DFT results

crystal; symmetry; functional; result
LaPt2Sn2; P21/m; r²SCAN; "ħω_p (intraband, unscreened) 4.20 eV; minimum unscreened ħω_p over polarizations 2.88 eV; lowest plasmon energy 12.40 eV; −Re(ε)/Im(ε) at a wavelength of 633 nm 0.21; αs (opaque sample) 42 %; visible light transmittance of a 10 nm film 34 %"
RhTi; No. 63; r²SCAN; "ħω_p (intraband, unscreened) 2.50 eV; minimum unscreened ħω_p over polarizations 1.27 eV; lowest plasmon energy 11.15 eV; αs (opaque sample) 43 %; visible light transmittance of a 10 nm film 21 %; energy width ΔE of the hyperbolic window 0.00 eV"
CaNi₄Si₆; No. 121; r²SCAN; "ħω_p (intraband, unscreened) 4.12 eV; minimum unscreened ħω_p over polarizations 3.04 eV; lowest plasmon energy 18.57 eV; αs (opaque sample) 44 %; visible light transmittance of a 10 nm film 21 %; energy width ΔE of the hyperbolic window 0.00 eV"
Ru₆Sc₅Ti; No. 65; r²SCAN; "ħω_p (intraband, unscreened) 6.69 eV; minimum unscreened ħω_p over polarizations 6.59 eV; lowest plasmon energy 11.13 eV; αs (opaque sample) 41 %; visible light transmittance of a 10 nm film 27 %; energy width ΔE of the hyperbolic window 0.00 eV"
Ag₂MgSc; No. 225; r²SCAN; "ħω_p (intraband, unscreened) 5.51 eV; lowest plasmon energy 10.99 eV; −Re(ε)/Im(ε) at a wavelength of 633 nm 0.41; αs (opaque sample) 33 %; visible light transmittance of a 10 nm film 44 %; average interband ε₂ between 800 and 2500 nm 28"
Zr5Mn4Ir; P4/mmm; r²SCAN; "ħω_p (intraband, unscreened) 2.45 eV; minimum unscreened ħω_p over polarizations 0.91 eV; lowest plasmon energy 14.75 eV; −Re(ε)/Im(ε) at a wavelength of 633 nm 0.16; αs (opaque sample) 40 %; visible light transmittance of a 10 nm film 19 %"
Ir₂Y₃; No. 148; r²SCAN; "ħω_p (intraband, unscreened) 2.08 eV; minimum unscreened ħω_p over polarizations 1.79 eV; lowest plasmon energy 12.14 eV; αs (opaque sample) 44 %; visible light transmittance of a 10 nm film 20 %; energy width ΔE of the hyperbolic window 0.00 eV"
Mg₅SrZn₂; No. 71; r²SCAN; "ħω_p (intraband, unscreened) 5.84 eV; minimum unscreened ħω_p over polarizations 5.28 eV; lowest plasmon energy 10.73 eV; −Re(ε)/Im(ε) at a wavelength of 633 nm 0.98; αs (opaque sample) 25 %; visible light transmittance of a 10 nm film 24 %"
CuLa₂Pd₄Sn₃; No. 115; r²SCAN; "ħω_p (intraband, unscreened) 4.07 eV; minimum unscreened ħω_p over polarizations 3.27 eV; lowest plasmon energy 11.50 eV; −Re(ε)/Im(ε) at a wavelength of 633 nm 0.08; αs (opaque sample) 42 %; visible light transmittance of a 10 nm film 34 %"
Mn7SnN2; P4/mmm; r²SCAN; "ħω_p (intraband, unscreened) 3.39 eV; lowest plasmon energy 14.66 eV; αs (opaque sample) 49 %; visible light transmittance of a 10 nm film 31 %; energy width ΔE of the hyperbolic window 0.00 eV; average interband ε₂ between 800 and 2500 nm 26"
Au₃In₂Sn; No. 11; r²SCAN; "ħω_p (intraband, unscreened) 6.66 eV; minimum unscreened ħω_p over polarizations 6.10 eV; lowest plasmon energy 10.64 eV; −Re(ε)/Im(ε) at a wavelength of 633 nm 1.6; αs (opaque sample) 15 %; visible light transmittance of a 10 nm film 20 %"
AgAuBiPd; No. 216; r²SCAN; "ħω_p (intraband, unscreened) 5.40 eV; lowest plasmon energy 11.12 eV; αs (opaque sample) 39 %; visible light transmittance of a 10 nm film 16 %; average interband ε₂ between 800 and 2500 nm 20"
antiperovskite Co₃CuN; -; r²SCAN; "ħω_p (intraband, unscreened) 2.97 eV; lowest plasmon energy 12.02 eV; αs (opaque sample) 48 %; visible light transmittance of a 10 nm film 21 %; average interband ε₂ between 800 and 2500 nm 26"
211 MAX phase AlCV₂; -; r²SCAN; "ħω_p (intraband, unscreened) 4.07 eV; minimum unscreened ħω_p over polarizations 2.21 eV; lowest plasmon energy 13.40 eV; αs (opaque sample) 49 %; visible light transmittance of a 10 nm film 26 %; energy width ΔE of the hyperbolic window 0.00 eV"
NbRh2Pd; P4/mmm; r²SCAN; "ħω_p (intraband, unscreened) 4.78 eV; minimum unscreened ħω_p over polarizations 4.64 eV; lowest plasmon energy 9.49 eV; αs (opaque sample) 36 %; visible light transmittance of a 10 nm film 8 %; energy width ΔE of the hyperbolic window 0.00 eV"
GaNi₂Y₂; No. 71; r²SCAN; "ħω_p (intraband, unscreened) 3.94 eV; minimum unscreened ħω_p over polarizations 2.67 eV; lowest plasmon energy 13.86 eV; −Re(ε)/Im(ε) at a wavelength of 633 nm 0.03; αs (opaque sample) 41 %; visible light transmittance of a 10 nm film 25 %"
In₅Pd₆Sn; No. 65; r²SCAN; "ħω_p (intraband, unscreened) 6.67 eV; minimum unscreened ħω_p over polarizations 6.56 eV; lowest plasmon energy 11.56 eV; −Re(ε)/Im(ε) at a wavelength of 633 nm 0.57; αs (opaque sample) 31 %; visible light transmittance of a 10 nm film 37 %"
NaEuTl2; Fm-3m; r²SCAN; "ħω_p (intraband, unscreened) 4.23 eV; lowest plasmon energy 10.46 eV; −Re(ε)/Im(ε) at a wavelength of 633 nm 1.3; αs (opaque sample) 28 %; visible light transmittance of a 10 nm film 39 %; average interband ε₂ between 800 and 2500 nm 46"
Ag₄Al₇Zn; No. 164; r²SCAN; "ħω_p (intraband, unscreened) 6.44 eV; minimum unscreened ħω_p over polarizations 4.59 eV; lowest plasmon energy 12.97 eV; −Re(ε)/Im(ε) at a wavelength of 633 nm 1.0; αs (opaque sample) 20 %; visible light transmittance of a 10 nm film 15 %"
AlPt₂Zr; No. 62; r²SCAN; "ħω_p (intraband, unscreened) 2.14 eV; minimum unscreened ħω_p over polarizations 1.98 eV; lowest plasmon energy 15.32 eV; αs (opaque sample) 47 %; visible light transmittance of a 10 nm film 22 %; energy width ΔE of the hyperbolic window 0.00 eV"
Ag2Au3Ga; C2/c; r²SCAN; "ħω_p (intraband, unscreened) 6.86 eV; minimum unscreened ħω_p over polarizations 6.74 eV; −Re(ε)/Im(ε) at a wavelength of 633 nm 2.4; αs (opaque sample) 20 %; visible light transmittance of a 10 nm film 41 %; energy width ΔE of the hyperbolic window 0.00 eV"
Ba₂BiSn₃Zn₄; No. 115; r²SCAN; "ħω_p (intraband, unscreened) 4.24 eV; minimum unscreened ħω_p over polarizations 1.31 eV; lowest plasmon energy 11.40 eV; αs (opaque sample) 42 %; visible light transmittance of a 10 nm film 17 %; energy width ΔE of the hyperbolic window 0.33 eV"
Mg₂Pt₃Zn; No. 164; r²SCAN; "ħω_p (intraband, unscreened) 6.99 eV; minimum unscreened ħω_p over polarizations 6.90 eV; lowest plasmon energy 16.77 eV; −Re(ε)/Im(ε) at a wavelength of 633 nm 0.70; αs (opaque sample) 29 %; visible light transmittance of a 10 nm film 32 %"
Cu₂Mg₂Sn₂Sr; No. 166; r²SCAN; "ħω_p (intraband, unscreened) 4.02 eV; minimum unscreened ħω_p over polarizations 3.08 eV; lowest plasmon energy 12.28 eV; αs (opaque sample) 53 %; visible light transmittance of a 10 nm film 24 %; energy width ΔE of the hyperbolic window 0.04 eV"
Al₂PdSc₄Zn; No. 166; r²SCAN; "ħω_p (intraband, unscreened) 3.26 eV; minimum unscreened ħω_p over polarizations 3.20 eV; lowest plasmon energy 13.71 eV; αs (opaque sample) 48 %; visible light transmittance of a 10 nm film 30 %; energy width ΔE of the hyperbolic window 0.00 eV"
Hf3Te2; I4/mmm; r²SCAN+rVV10; "ħω_p (intraband, unscreened) 3.07 eV; minimum unscreened ħω_p over polarizations 1.27 eV; lowest plasmon energy 18.34 eV; αs (opaque sample) 60 %; visible light transmittance of a 10 nm film 39 %; energy width ΔE of the hyperbolic window 0.00 eV"
AlGe₇Ti₄; No. 119; r²SCAN; "ħω_p (intraband, unscreened) 2.32 eV; minimum unscreened ħω_p over polarizations 1.39 eV; lowest plasmon energy 18.17 eV; αs (opaque sample) 44 %; visible light transmittance of a 10 nm film 15 %; energy width ΔE of the hyperbolic window 0.00 eV"
Ba2Zn3In2; C2/m; r²SCAN; "ħω_p (intraband, unscreened) 2.97 eV; minimum unscreened ħω_p over polarizations 1.91 eV; lowest plasmon energy 9.56 eV; −Re(ε)/Im(ε) at a wavelength of 633 nm 0.00; αs (opaque sample) 45 %; visible light transmittance of a 10 nm film 34 %"
Al₁₂W; No. 204; r²SCAN; "ħω_p (intraband, unscreened) 3.70 eV; lowest plasmon energy 17.15 eV; −Re(ε)/Im(ε) at a wavelength of 633 nm 0.23; αs (opaque sample) 30 %; visible light transmittance of a 10 nm film 9 %; average interband ε₂ between 800 and 2500 nm 72"
Co₉PdV₂; No. 123; r²SCAN; "ħω_p (intraband, unscreened) 3.80 eV; minimum unscreened ħω_p over polarizations 3.34 eV; lowest plasmon energy 11.27 eV; −Re(ε)/Im(ε) at a wavelength of 633 nm 0.24; αs (opaque sample) 33 %; visible light transmittance of a 10 nm film 14 %"
Ir₄NiW₅; No. 123; r²SCAN; "ħω_p (intraband, unscreened) 6.17 eV; minimum unscreened ħω_p over polarizations 4.46 eV; αs (opaque sample) 37 %; visible light transmittance of a 10 nm film 15 %; energy width ΔE of the hyperbolic window 0.00 eV; average interband ε₂ between 800 and 2500 nm 35"
PtCu5Au2; I4/mmm; r²SCAN; "ħω_p (intraband, unscreened) 6.90 eV; minimum unscreened ħω_p over polarizations 6.64 eV; −Re(ε)/Im(ε) at a wavelength of 633 nm 0.77; αs (opaque sample) 29 %; visible light transmittance of a 10 nm film 31 %; energy width ΔE of the hyperbolic window 0.00 eV"